First-principles data

Within DFT (r2SCAN), ordered Y-for-Al substitution (1 per 4 Al sites) in aluminum nitride (#186) (wurtzite-type, uncharged Al3YN4 cell in space group P3m1 with full (0001) monolayers of Y, [0001] tensile loading with all other stresses relaxed to zero) is found to have a transverse strain along [2-1-10] at 1% tensile strain of -0.3 %, a transverse strain along [2-1-10] at 2.5% tensile strain of -0.6 %, a transverse strain along [2-1-10] at 5% tensile strain of -1.1 %, a transverse strain along [2-1-10] at 7.5% tensile strain of -1.4 %, a transverse strain along [2-1-10] at 10% tensile strain of -1.7 % and a transverse strain along [2-1-10] at 12.5% tensile strain of -1.9 %.
Within HSE06 on r2SCAN geometries, an O atom (bonded to 3 In and 1 Ga; 3.40 Å from the defect) at interstitial H (charge +1; as a hydroxyl; nearest metals Ga at 2.5 Å, Ga at 2.6 Å, In at 2.7 Å, In at 2.8 Å and In at 2.9 Å) in amorphous In-Ga oxide (In:Ga = 2:1) (remark: such values missed their lab check; a learned potential made the glass) is found to have an electric quadrupole coupling constant C_Q of the O-17 nucleus of -2.73 MHz.
Within r2SCAN molecular dynamics, a recoil event initiated on the nitrogen sublattice of silicon nitride (182-atom β-Si3N4 supercell at 0 K, primary knock-on atom not on a threefold axis, with 3 Si nearest neighbours, launched along [-0.5 1 -0.5 -0.02], 62° from head-on with one of them, on a line missing the N atom 4.8 Å ahead by 0.0 Å) is found to have a greatest distance of the primary recoil atom from its original site for an initial kinetic energy of 11.9 eV of 1.40 Å, a greatest distance of the primary recoil atom from its original site for an initial kinetic energy of 14.3 eV of 1.55 Å, a greatest distance of the primary recoil atom from its original site for an initial kinetic energy of 17.2 eV of 1.75 Å, a greatest distance of the primary recoil atom from its original site for an initial kinetic energy of 20.6 eV of 2.00 Å, a greatest distance of the primary recoil atom from its original site for an initial kinetic energy of 24.8 eV of 2.33 Å and a greatest distance of the primary recoil atom from its original site for an initial kinetic energy of 27.1 eV of 2.89 Å.
Cl interstitial migration in ScAl (#221) (highest saddle point for 3D diffusion, Cl coordinated by 1 Al and 2 Sc, host Al displaced from lattice sites) was studied in DFT (r2SCAN), where its Cl Bader charge equals -1.25 e and its V_Bader(Cl) equals 20.3 Å³.
Within r2SCAN+rVV10//rev-vdW-DF2, the reaction SiH3N(C(CH3)(NCH(CH3)2))(CH(CH3)2)* → SiH2N(C(CH3)(NCH(CH3)2))(CH(CH3)2)* + H* on Ni/Si-terminated NiSi(111) (remark: the same calculation in rev-vdW-DF2 missed its lab check) is found to have an activation energy from the adsorbed reactant of 0.19 eV and an E_a,app (from the gas-phase reactant) of -1.36 eV.
an isolated pair of neutral Si and Br atoms (lowest electronic state found) was studied in scalar-relativistic r2SCAN, where its energy difference ΔE between the second-lowest and lowest electronic configurations found at a separation of 0.7 Å equals 0.13 eV, its energy difference ΔE between the second-lowest and lowest electronic configurations found at a separation of 0.8 Å equals 0.41 eV and its energy difference ΔE between the second-lowest and lowest electronic configurations found at a separation of 0.9 Å equals 1 eV.
the reaction NH2NH* → NH2N* + H* on Ru(10-11) was studied in optB88-vdW//rev-vdW-DF2 (remark: the same calculation in rev-vdW-DF2 missed its lab check), where its activation energy from the adsorbed reactant equals 1.33 eV.
Within ωB97M-V/C-PCM//B3LYP-D4 with no outer waters and a literature proton hydration energy, the loss of H⁺ from the neutral complex [MoO(OH)3(H2O)] to give [MoO(OH)4]⁻ in water (remark: the same calculation in ωB97M-V/SMD missed its lab check) is found to have an acid ionization constant (pK_a) at 25 °C of 0.9.
An O atom (bonded to 1 H at 0.96 Å, 1 Si at 1.67 Å and 1 Hf at 2.23 Å; bonded to the added H; 1.6 Å into the amorphous SiO2 from the interface) at interstitial H (charge +1; 2.1 Å into the amorphous SiO2 from the interface) in a stack of amorphous HfO2 on amorphous SiO2 was studied in PBEsol ΔSCF on HSE06 geometries (remark: atoms' shifts narrowly missed their lab check; one small model of the interface; not converged with the cell's size), where its change in the same atom's O 1s binding energy on introducing the defect equals 3.39 eV and its ΔE_B^initial(O 1s) vs. the same atom without the defect equals 2.57 eV.
Within vdW-DF2, hexafluoroacetylacetone (enol) adsorbed on bare RuAl(110) (undissociated, 1.00 molecules/nm²) (remark: the same calculation in r2SCAN+rVV10 missed its lab check) is found to have an electronic adsorption energy ΔE_ads, exothermic negative of -1.16 eV.
Within DFT (r2SCAN), an O atom (bonded to 2 In, 1 Ga and 1 Zn; 3.44 Å from the defect) at an O vacancy (charge +2; the missing O was bonded to 1 In and 3 Zn; nearest metals Zn at 2.2 Å, Zn at 2.6 Å, In at 2.7 Å, Zn at 2.7 Å and Zn at 3.3 Å) in amorphous multicomponent oxide with In, Ga and Zn cations in a mole ratio of 3:1:1 (remark: such values missed their lab check; a learned potential made the glass) is found to have an electric quadrupole coupling constant C_Q of the O-17 nucleus of 2.69 MHz and an asymmetry parameter of the nuclear quadrupole interaction of 0.50.
gaseous Mo(O)MeCl⁻ (doublet, anion of: chloro(methyl)oxomolybdenum) was studied in ωB97M-V//ωB97X-D3(BJ), where its electronic energy of the quartet relative to the doublet equals 0.26 eV.
the gas-phase reaction Zr(NMe2)3(dmae) → Zr(NMe2)3 + dmae (dmae: 2-dimethylaminoethoxo) was studied in PBE0-D3(BJ), where its initial-state Zr-O bond length for the ligand that is lost equals 1.999 Å, its initial-state Zr-N bond length for the ligand that is lost equals 2.626 Å, its sum of Wiberg-Mayer bond orders to the leaving ligand equals 1.02, its q_Bader(leaving ligand) in the reactant equals -0.65 e and its vertical electronic dissociation energy (unrelaxed fragments) equals 577 kJ/mol.
Within transition-state theory on optB88-vdW//r2SCAN+rVV10, bis(tert-butylimido)bis(dimethylamido)molybdenum adsorbed on a full inhibitor layer of 3-hexyne (bound by hexyne → C6H9* + ½ H2; 3.4 per nm²), less one molecule per cell, on clean tungsten (110) surface (supercell area of 1.48 nm²) (remark: not checked against measurements; with estimated vibrations) is found to have a k_B T² d ln k_des/dT for molecular desorption at 250 °C of 1.04 eV, a log10[k_des,mol (s⁻¹)] at 150 °C of 7.3, a log10[k_des,mol (s⁻¹)] at 250 °C of 9.7 and a log10[k_des,mol (s⁻¹)] at 350 °C of 11.3.
an orthorhombic (Pca2_1) HfO2(001) ferroelectric capacitor with N-terminated VN(111) electrodes at zero bias (monodomain film of 8 cation layers, rocksalt VN electrodes strained to the film lattice, sharp interfaces, P relative to cubic fluorite) was studied in RPBE on r2SCAN+rVV10 geometries (remark: not checked against measurements; an electrode reconstructed), where its out-of-plane electric field in the film (negative when opposite to the polarization) equals 8.5 MV/cm.
Within harmonic transition-state theory on rev-vdW-DF2, the reaction Rh(chd)* + O* → Rh(cyclo[CH2CHCHCHCHCH])* + OH* on Rh(111) (chd: 1,3-cyclohexadiene) (remark: this method missed its lab check on barriers) is found to have a log10(k_f/s⁻¹) at 200 °C, per site at unit coverages of 3.9, a log10(k_f/s⁻¹) at 300 °C, per site at unit coverages of 5.5, a log10(k_f/s⁻¹) at 400 °C, per site at unit coverages of 6.6 and a log10 of the site-normalized backward rate constant in s⁻¹ at unit coverages, 300 °C of 4.1.
a c-HfO2 (110) slab in vacuum (Fm-3m, 8 cation layers) (before adsorption) was studied in LDA on r2SCAN+rVV10 geometries (remark: not checked against measurements; the film left that phase as it relaxed, and what it became depends on the search), where its surface excess energy per unit area relative to the parent crystal, averaged over both sides equals 1.516 J m-2, its energy with respect to the bulk monoclinic (P21/c) phase equals 590.7 meV per cation and its absolute value of the vacuum-level discontinuity across the film equals 0.00 eV.
An O atom (bonded to 1 In and 2 Ga; 3.00 Å from the defect) at an O vacancy holding one H (charge +1; as H on metal; the missing O was bonded to 2 Ga and 1 Zn; nearest metals Ga at 1.9 Å, Zn at 2.4 Å, Ga at 2.9 Å, Ga at 3.0 Å and In at 3.5 Å) in amorphous InGaZnO4 was studied in DFT (r2SCAN) (remark: not checked against measurements; a learned potential made the glass; without the cell's charged background, about 0.2 eV higher per unit of positive charge; with the core hole its sign may differ), where its initial-state contribution to the O 1s binding energy shift from the average over O atoms in the defect-free film equals -0.09 eV and its O 1s binding energy shift in the initial-state approximation, relative to the same atom without the defect equals 0.02 eV.
Within a collision-limit estimate on r2SCAN-D4//PBE0-D3(BJ), the gas-phase reaction VMeCl3 → VCl3 + Me (remark: not checked against measurements) is found to have a common logarithm of an upper bound on the high-pressure-limit rate constant in s⁻¹ at 200 °C of -2.7, a common logarithm of an upper bound on the high-pressure-limit rate constant in s⁻¹ at 300 °C of 0.8 and a common logarithm of an upper bound on the high-pressure-limit rate constant in s⁻¹ at 400 °C of 3.3.
the elementary step CH2* → CH* + H* at the Al/Ir-terminated (110) surface of IrAl was studied in rev-vdW-DF2, where its C-H separation at the saddle point for the dissociating bond equals 1.48 Å, its imaginary frequency of the transition state (magnitude, rigid slab) equals 620 cm⁻¹, its net adsorbate charge at the transition state from Bader analysis equals -0.85 e and its ZPE correction to E_a,fwd equals -0.12 eV.
Within CCSD(T)//PBE0-D3(BJ), the gas-phase reaction SiI4 → SiI2 + I2 (remark: not checked against measurements) is found to have an enthalpy change for the reaction at 298 K of 277.8 kJ/mol.
Within LC-ωPBE-D3(BJ)/SMD//B3LYP-D4, the reaction of aqueous HF plus H3O⁺ that breaks the Zr–N bond in a ZrF3-NHZr(OH)3 cluster representing the oxidized surface of zirconium nitride (pathway with the new ligand coordinating to the metal first, 3 additional explicit waters, preformed etchant complex at 1 mol/L) (remark: this method missed its lab check; the change with temperature is unreliable; the metal has fewer neighbors than in many solids, so may react far more easily than its film; the metal may hold too few waters; ωB97M-V's barriers on metals are below measured ones; forms with a further bridge, which can be much lower, were left out) is found to have a base-10 logarithm of the per-bond Eyring rate in s⁻¹ at 80 °C and a pre-associated etchant concentration of 1 mol L⁻¹ of 3.0.
the K–Ba pair (neutral atoms, isolated) (lowest electronic state found, interaction energy divided by the bare nuclear Coulomb repulsion) was studied in scalar-relativistic r2SCAN (remark: not checked against measurements), where its Coulomb screening factor for atoms 0.6 Å apart equals 0.0403, its Coulomb screening factor for atoms 0.7 Å apart equals 0.0285, its Coulomb screening factor for atoms 0.8 Å apart equals 0.0211, its Coulomb screening factor for atoms 0.9 Å apart equals 0.0161, its Coulomb screening factor for atoms 1 Å apart equals 0.0124 and its Coulomb screening factor for atoms 1.1 Å apart equals 0.00948.
Within ωB97M-V/SMD//B3LYP-D4, the wet-etch step in which aqueous HF2⁻ breaks the Si-O bond of SiF2-O in a SiF2O(SiH2O) ring model of strained SiO2 (3 additional explicit H₂O, etchant at 1 mol L⁻¹, associative reaction path) (remark: this method missed its lab check) is found to have an activation free energy at 25 °C (largest rise from the reactants or any earlier minimum) of 35.3 kJ/mol and a log₁₀(k_TST/s⁻¹) per bond (25 °C, [etchant] = 1 M) of 6.6.